Calculated properties

Task: estimate the r²SCAN+rVV10 result for the band of the bend of CH bonded to two C and Hf (mixed with the C-C stretch of CH bonded to two C and Hf; the 4th highest in wavenumber of 6 such; 4 modes per cell) at the reacting site after the step O-H* + HfCp2Cl2 → O-Hf(C5H5)2Cl* + HCl on hydroxylated monoclinic HfO2(-111), with 2.3 terminal OH and 2.3 bridging OH per nm² (1.3 nm² cell) (remark: not checked against measurements; the product may have lower forms).
Answer: IR band intensity per simulation cell (electric field along the surface normal) 13 km/mol

Task: estimate the HSE06-D3(BJ) result for the band of the Si-N stretch of NH2 bonded to Si (mixed with the motion of the slab's own bonds; 4 modes per cell) at the reacting site after the step N-H* + HfCl4 → N-HfCl3* + HCl on α-cristobalite SiO<sub>2</sub>(101) surface with 4.9 NH<sub>2</sub>/nm² (lateral cell size 1.6 nm²) (remark: not checked against measurements; one of several forms of this termination; the product may have lower forms).
Answer: IR band intensity per simulation cell (electric field along the surface normal) 43 km/mol

Q: What does optB86b-vdW on r²SCAN geometries give for a La<sub>W</sub> center in W<sub>2</sub>N (tungsten nitride) [I4<sub>1</sub>/amd] (remark: not checked against measurements; the host's order may not be its lowest)?
A: The dissolution energy of La with elemental bulk La and W as reference states is 0.74 eV.

Q: What does r2SCAN give for intermetallic PtAl<sub>2</sub> [Fm-3m] (cubic fluorite, constant equitriaxial tension of 2 GPa plus stretching along [100], other σ components relaxed, Δσ and Δε taken from the equitriaxial state)?
A: The strain enthalpy at 1% tensile strain is 0.5 meV atom⁻¹, the strain enthalpy at 2.5% tensile strain is 3.1 meV atom⁻¹, the strain enthalpy at 5% tensile strain is 11.8 meV atom⁻¹ and the strain enthalpy at 7.5% tensile strain is 25.6 meV atom⁻¹.

Q: What does rev-vdW-DF2 give for MoOCl<sub>3</sub> on H-precovered Mo(110) (10.7 H/nm²) (simulation cell of 1.12 nm² in the surface plane) (remark: this method missed its lab check on clean surfaces; it may split as it lands)?
A: The adsorption energy, with more negative values meaning stronger binding is -4.35 eV.

Q: What does HSE06 give for a Re<sub>Zn</sub> center in MgZn<sub>7</sub>Se<sub>8</sub> (magnesium zinc selenide) [F-43m] (ordered alloy, 4-fold Se-coordinated 4b site, mean host bond length 2.47 Å, pure-element chemical potentials) (remark: a hybrid suits this metal reservoir poorly; not checked against measurements)?
A: The ΔH<sub>f</sub> (E<sub>F</sub> = E<sub>VBM</sub> + E<sub>g</sub>/2) is 4.28 eV, the most stable charge state with the Fermi level at midgap is 1 e, the defect formation energy at the valence band maximum (q = +3) is 2.44 eV, the defect formation energy at the valence band maximum (q = +2) is 2.49 eV, the defect formation energy at the valence band maximum (q = +1) is 3.03 eV and the defect formation energy at the valence band maximum (q = 0) is 4.51 eV.

Q: What does optB86b-vdW on r²SCAN geometries give for Fe diffusion by exchange with a vacancy in Ti<sub>2</sub>AlC (titanium aluminum carbide) [P6<sub>3</sub>/mmc] (on the Al sublattice, in a pair with one Al vacancy) (remark: not checked against measurements)?
A: The solute–vacancy binding energy (positive = attractive) is 0.13 eV.

Task: estimate the HSE06 result for an Ir<sub>Ti</sub> center in tetragonal SrTiO<sub>3</sub> [I4/mcm] (charge +1, spin 1, about C1 symmetry, nucleus: Ir with 6 O at 1.88 to 1.98 Å, part of the defect and with the most spin) (remark: some of the distortion may be the host's own).
Answer: integrated spin magnetization in the atom's Voronoi volume 1.168 electrons, s contribution to the site's PAW-sphere spin magnetisation 0.066 electrons, l = 1 component of the spin population in the atom's PAW sphere 0.007 electrons, d-projected spin magnetization within the atom's PAW sphere 1.188 electrons and N<sub>f</sub>↑ − N<sub>f</sub>↓ in the atom's PAW sphere -0.001 electrons

Q: What does HSE06 on r²SCAN geometries give for an O atom (bonded to 2 In and 1 Ga; 3.32 Å from the defect) at an O vacancy (charge 0; the missing O was bonded to 1 In, 1 Ga and 2 Zn; nearest metals Ga at 1.3 Å, Zn at 1.8 Å, Zn at 1.9 Å, In at 2.4 Å and In at 3.3 Å) in In-Ga-Zn oxide (amorphous, 2:3:1 metal atomic ratio) (remark: such values missed their lab check; a learned potential made the glass)?
A: The ¹⁷O NMR quadrupolar coupling parameter C_Q is 5.92 MHz.

Q: What does r²SCAN+rVV10 give for the reaction Al-O + H2 → Al-H + H-O of one molecule with one Al-O bond in Al<sub>2</sub>SiO<sub>5</sub> with an amorphous structure (attack at Al 4-fold coordinated by O, leaving O 2-fold coordinated by Al with a 126° bond angle, one 1.7 Å bond chosen for low TS and product energies) (remark: not checked against measurements; a learned potential made the glass; the search is unsure in glasses with a metal)?
A: The energy of the pre-reaction complex relative to the gas-phase molecule and the bare glass is -0.04 eV.

Task: estimate the RPBE//rev-vdW-DF2 result for the reaction Ru(hfac)2(CO)2* → Ru(CF3C(O)CC(CF3)O)(hfac)(CO)2* + H* on Ru(0001) precovered with 3.8 CO per nm² (1.59 nm² cell, hfac: hexafluoroacetylacetonate) (remark: the barrier may be too high, as the path starts above the reactants' lowest state).
Answer: change in transition-state energy from the clean surface, with both energies relative to the gas 1.67 eV

Q: What does r²SCAN with half a core hole give for an O atom (neighbours Ga at 1.82 Å (which has 4 O), Ga at 1.88 Å (4 O), In at 2.11 Å (5 O)) in amorphous In-Ga-Zn oxide (In:Ga:Zn = 1:3:2) (defect-free, quenched sample 6, 1 eV broadening, energy scale calibrated to ZnO's measured peak) (remark: not checked against measurements; a learned potential made the glass)?
A: The maximum cross-section σ<sub>max</sub> of the 1st of 3 O K-edge absorption peaks is 1.15 Mb, the maximum cross-section σ<sub>max</sub> of O K-edge absorption peak 2 of 3 is 0.94 Mb and the O K-edge absorption cross section at the 3rd of 3 peaks is 0.45 Mb.